First-principles data

compound, case, theory, remark, O 1s core-level shift (CLS) from the mean O binding energy in the pristine film [eV]
amorphous InGaZnO₄ with a low mass density of 5.53 g cm⁻³, "O atom (neighbours Ga at 1.84 Å (which has 4 O), Zn at 1.96 Å (4 O), In at 2.15 Å (5 O)), pristine, quenched model 4", HSE06 ΔSCF on r2SCAN geometries, not checked against measurements; a learned potential made the glass, -0.40